Calculated properties

crystal & symmetry & case & theory & ionisation energy [eV] \\
\hline
monoclinic ordered PbS$_{0.25}$Se$_{0.75}$ & #11 & (001) surface plane, 12.1 Å film & HISS & 4.92 \\